{"compound": "thallium indium bromide (TlInBr₃)", "space_group": "R3", "method": "PET-OMAD-S (machine-learned potential)", "elastic constant C44 [GPa]": 9.09, "highest zone-centre vibration of the computed cell [cm⁻¹]": 157.3, "Poisson's ratio (Hill average)": 0.366, "longitudinal speed of sound in a polycrystal [km/s]": 2.177, "transverse speed of sound in a polycrystal [km/s]": 1.000, "elastic Debye temperature [K]": 102.2}
{"compound": "LiScAuAl", "space_group": "F-43m", "method": "GGA-PBEsol", "elastic constant C44 [GPa]": 90.40, "Poisson's ratio (Hill average)": 0.240, "longitudinal speed of sound in a polycrystal [km/s]": 5.078, "transverse speed of sound in a polycrystal [km/s]": 2.972, "elastic Debye temperature [K]": 388.3}
{"compound": "silver copper antimonide (AgCuSb)", "space_group": "F4̄3m", "method": "BEEF-vdW", "elastic constant C44 [GPa]": 21.61, "Poisson's ratio (Hill average)": 0.372, "longitudinal speed of sound in a polycrystal [km/s]": 3.461, "transverse speed of sound in a polycrystal [km/s]": 1.561, "elastic Debye temperature [K]": 190.9}
{"compound": "yttrium indium sulfide (YInS₂)", "space_group": "R3m", "method": "MACE-MPA-0 (machine-learned potential)", "elastic constant C44 [GPa]": 9.91, "Poisson's ratio (Hill average)": 0.260, "longitudinal speed of sound in a polycrystal [km/s]": 3.465, "transverse speed of sound in a polycrystal [km/s]": 1.972, "elastic Debye temperature [K]": 219.6}
{"compound": "calcium lead tin telluride (CaPb₂SnTe₄)", "space_group": "P4/mmm", "method": "MACE-MPA-0 (machine-learned potential)", "elastic constant C44 [GPa]": 13.31, "Poisson's ratio (Hill average)": 0.266, "longitudinal speed of sound in a polycrystal [km/s]": 3.183, "transverse speed of sound in a polycrystal [km/s]": 1.796, "elastic Debye temperature [K]": 183.2}
{"compound": "cesium rubidium zinc selenide (CsRbZnSe)", "space_group": "F4̄3m", "method": "GGA-PBEsol", "elastic constant C44 [GPa]": 12.18, "Poisson's ratio (Hill average)": 0.284, "longitudinal speed of sound in a polycrystal [km/s]": 2.508, "transverse speed of sound in a polycrystal [km/s]": 1.376, "elastic Debye temperature [K]": 139.7}
{"compound": "Cu₆InGa intermetallic", "space_group": "P6̄m2", "method": "PET-MAD-S 1.6 (machine-learned potential)", "elastic constant C44 [GPa]": 52.53, "Poisson's ratio (Hill average)": 0.314, "longitudinal speed of sound in a polycrystal [km/s]": 4.528, "transverse speed of sound in a polycrystal [km/s]": 2.359, "elastic Debye temperature [K]": 334.4}
{"compound": "Sc₃Pd₂Zn intermetallic", "space_group": "P4/mmm", "method": "GGA-PBEsol", "elastic constant C44 [GPa]": 49.68, "Drude plasma energy (mean over directions) [eV]": 4.660, "Drude plasma energy (in the basal plane) [eV]": 5.251, "Drude plasma energy (along c) [eV]": 3.161, "resistivity times mean free path, ρλ (mean over directions) [10⁻¹⁶ Ω m²]": 10.99, "resistivity times mean free path, ρλ (in the basal plane) [10⁻¹⁶ Ω m²]": 8.876}
{"compound": "Cd₄SSeTe₂", "space_group": "R3m", "method": "GGA-PBEsol", "elastic constant C44 [GPa]": 12.60, "Poisson's ratio (Hill average)": 0.359, "longitudinal speed of sound in a polycrystal [km/s]": 3.435, "transverse speed of sound in a polycrystal [km/s]": 1.610, "elastic Debye temperature [K]": 173.4}
{"compound": "SrInGa intermetallic", "space_group": "P3m1", "method": "PET-MAD-S 1.6 (machine-learned potential)", "remark": "doubtful: it relaxed to a cell whose proportions differ from the given one's by over 8%", "elastic constant C44 [GPa]": 25.78, "Poisson's ratio (Hill average)": 0.192, "longitudinal speed of sound in a polycrystal [km/s]": 3.920, "transverse speed of sound in a polycrystal [km/s]": 2.422, "elastic Debye temperature [K]": 259.8}
{"compound": "Hg₂SnSiAs₄", "space_group": "I4̄", "method": "GGA-PBEsol", "elastic constant C44 [GPa]": 36.53, "Poisson's ratio (Hill average)": 0.306, "longitudinal speed of sound in a polycrystal [km/s]": 3.765, "transverse speed of sound in a polycrystal [km/s]": 1.989, "elastic Debye temperature [K]": 223.7}
{"compound": "sodium radium tin selenide (Na₂RaSnSe₄)", "space_group": "I4̄2m", "method": "GGA-PBEsol", "elastic constant C44 [GPa]": 10.53, "highest zone-centre vibration of the computed cell [cm⁻¹]": 228.8, "Poisson's ratio (Hill average)": 0.369, "longitudinal speed of sound in a polycrystal [km/s]": 2.797, "transverse speed of sound in a polycrystal [km/s]": 1.273, "elastic Debye temperature [K]": 137.3}
{"compound": "lithium magnesium cadmium nitride (Li₂MgCdN₂)", "space_group": "R3m", "method": "PET-OMat-S (machine-learned potential)", "elastic constant C44 [GPa]": 76.73, "Poisson's ratio (Hill average)": 0.262, "longitudinal speed of sound in a polycrystal [km/s]": 6.224, "transverse speed of sound in a polycrystal [km/s]": 3.534, "elastic Debye temperature [K]": 515.2}
{"compound": "NaScSeTe", "space_group": "R3m", "method": "PET-MAD-S 1.6+D3(BJ) (machine-learned potential)", "elastic constant C44 [GPa]": 26.72, "Poisson's ratio (Hill average)": 0.215, "longitudinal speed of sound in a polycrystal [km/s]": 4.218, "transverse speed of sound in a polycrystal [km/s]": 2.541, "elastic Debye temperature [K]": 285.6}
{"compound": "Mn₆SiGe₂", "space_group": "P6̄2m", "method": "MACE-MPA-0 (machine-learned potential)", "remark": "doubtful: it relaxed to a cell whose proportions differ from the given one's by over 8%", "elastic constant C44 [GPa]": 92.44, "Poisson's ratio (Hill average)": 0.263, "longitudinal speed of sound in a polycrystal [km/s]": 5.162, "transverse speed of sound in a polycrystal [km/s]": 2.928, "elastic Debye temperature [K]": 411.7}
{"compound": "Ti₂ZrZn intermetallic", "space_group": "P4mm", "method": "MACE-MPA-0 (machine-learned potential)", "elastic constant C44 [GPa]": 70.16, "Poisson's ratio (Hill average)": 0.340, "longitudinal speed of sound in a polycrystal [km/s]": 5.033, "transverse speed of sound in a polycrystal [km/s]": 2.480, "elastic Debye temperature [K]": 316.7}
{"compound": "TiNbMoCo intermetallic", "space_group": "F4̄3m", "method": "GGA-PBEsol", "elastic constant C44 [GPa]": 77.31, "largest spin moment on one atom [μB]": 0.193, "Poisson's ratio (Hill average)": 0.306, "longitudinal speed of sound in a polycrystal [km/s]": 6.267, "transverse speed of sound in a polycrystal [km/s]": 3.313, "elastic Debye temperature [K]": 452.3}
{"compound": "gold palladium arsenide (AuPd₅As)", "space_group": "P4/mmm", "method": "SevenNet-0 (machine-learned potential)", "elastic constant C44 [GPa]": 36.48, "Poisson's ratio (Hill average)": 0.392, "longitudinal speed of sound in a polycrystal [km/s]": 3.986, "transverse speed of sound in a polycrystal [km/s]": 1.679, "elastic Debye temperature [K]": 221.9}
{"compound": "Bi₃AsSe₆", "space_group": "R3m", "method": "MACE-MPA-0+D3(BJ) (machine-learned potential)", "elastic constant C44 [GPa]": 19.87, "Poisson's ratio (Hill average)": 0.314}
{"compound": "NaGeCl3", "space_group": "R3c", "method": "PET-OMat-S (machine-learned potential)", "elastic constant C44 [GPa]": 3.54, "Poisson's ratio (Hill average)": 0.152, "longitudinal speed of sound in a polycrystal [km/s]": 1.886, "transverse speed of sound in a polycrystal [km/s]": 1.208, "elastic Debye temperature [K]": 125.1}
{"compound": "Li₅PSe", "space_group": "P4/mmm", "method": "MACE-MPA-0 (machine-learned potential)", "elastic constant C44 [GPa]": 45.81, "Poisson's ratio (Hill average)": 0.203, "longitudinal speed of sound in a polycrystal [km/s]": 6.116, "transverse speed of sound in a polycrystal [km/s]": 3.732, "elastic Debye temperature [K]": 492.8}
{"compound": "TaNbRu₄Pt₂ intermetallic", "space_group": "I4/mmm", "method": "SevenNet-0 (machine-learned potential)", "elastic constant C44 [GPa]": 49.17, "Poisson's ratio (Hill average)": 0.410, "longitudinal speed of sound in a polycrystal [km/s]": 4.961, "transverse speed of sound in a polycrystal [km/s]": 1.935, "elastic Debye temperature [K]": 263.8}
{"compound": "magnesium mercury zinc sulfide (Mg₂Hg₂ZnS₅)", "space_group": "R3m", "method": "PET-MAD-S 1.6 (machine-learned potential)", "elastic constant C44 [GPa]": 16.75, "Poisson's ratio (Hill average)": 0.357, "longitudinal speed of sound in a polycrystal [km/s]": 4.190, "transverse speed of sound in a polycrystal [km/s]": 1.978, "elastic Debye temperature [K]": 231.8}
{"compound": "MgFeO2", "space_group": "P4/mmm", "method": "MACE-MPA-0 (machine-learned potential)", "elastic constant C44 [GPa]": 61.95, "Poisson's ratio (Hill average)": 0.333, "longitudinal speed of sound in a polycrystal [km/s]": 6.645, "transverse speed of sound in a polycrystal [km/s]": 3.326, "elastic Debye temperature [K]": 505.4}
{"compound": "Ni₃CuAl₂ intermetallic", "space_group": "P3m1", "method": "EAM (force field)", "remark": "doubtful: it relaxed to a cell whose proportions differ from the given one's by over 8%", "elastic constant C44 [GPa]": 33.36, "Poisson's ratio (Hill average)": 0.313, "longitudinal speed of sound in a polycrystal [km/s]": 4.580, "transverse speed of sound in a polycrystal [km/s]": 2.391, "elastic Debye temperature [K]": 340.7}
{"compound": "GaAl₆P₄As₃", "space_group": "R3m", "method": "PET-OMat-S (machine-learned potential)", "elastic constant C44 [GPa]": 38.06, "Poisson's ratio (Hill average)": 0.254, "Vickers hardness (empirical estimate) [GPa]": 6.570, "longitudinal speed of sound in a polycrystal [km/s]": 6.489, "transverse speed of sound in a polycrystal [km/s]": 3.728, "elastic Debye temperature [K]": 440.1}
{"compound": "PtAlPb", "space_group": "F-43m", "method": "HSE", "elastic constant C44 [GPa]": 21.25, "Poisson's ratio (Hill average)": 0.393, "longitudinal speed of sound in a polycrystal [km/s]": 3.515, "transverse speed of sound in a polycrystal [km/s]": 1.474, "elastic Debye temperature [K]": 179.9}
{"compound": "Y2ScCu", "space_group": "P4mm", "method": "PET-OMat-S (machine-learned potential)", "elastic constant C44 [GPa]": 31.91, "Poisson's ratio (Hill average)": 0.291, "longitudinal speed of sound in a polycrystal [km/s]": 4.035, "transverse speed of sound in a polycrystal [km/s]": 2.190, "elastic Debye temperature [K]": 249.7}
{"compound": "Ta₄Nb₃W intermetallic", "space_group": "P4/mmm", "method": "PET-OMat-S (machine-learned potential)", "elastic constant C44 [GPa]": 18.37, "Poisson's ratio (Hill average)": 0.433, "longitudinal speed of sound in a polycrystal [km/s]": 4.050, "transverse speed of sound in a polycrystal [km/s]": 1.393, "elastic Debye temperature [K]": 180.1}
{"compound": "Cs₂TeCl₄I₂", "space_group": "I4/m", "method": "SevenNet-0+D3(BJ) (machine-learned potential)", "remark": "doubtful: it relaxed to a cell whose proportions differ from the given one's by over 8%", "elastic constant C44 [GPa]": 0.36, "Poisson's ratio (Hill average)": 0.439, "longitudinal speed of sound in a polycrystal [km/s]": 1.819, "transverse speed of sound in a polycrystal [km/s]": 0.600, "elastic Debye temperature [K]": 61.20}
{"compound": "lanthanum scandium rhodium silicide (LaScRhSi₂)", "space_group": "I4̄m2", "method": "PET-MAD-S 1.6 (machine-learned potential)", "elastic constant C44 [GPa]": 37.10, "Poisson's ratio (Hill average)": 0.350}
{"compound": "Zr3Nb3N4", "space_group": "R32", "method": "PET-OMAD-S (machine-learned potential)", "elastic constant C44 [GPa]": 117.8, "Poisson's ratio (Hill average)": 0.269, "longitudinal speed of sound in a polycrystal [km/s]": 6.905, "transverse speed of sound in a polycrystal [km/s]": 3.881, "elastic Debye temperature [K]": 545.8}